formula, theory, mean hole mass [mₑ], density-of-states mass of the electrons [mₑ], electron mass in the lightest direction [mₑ], electron mass in the heaviest direction [mₑ], electrons' distance to the next band at their edge [eV], density-of-states mass of the holes [mₑ]
cubic perovskite strontium stannate, "a calculation of effective masses (r2SCAN on HSE06's structure, without spin-orbit coupling)", 1.87, 0.23, 0.23, 0.23, 3.60, 5.41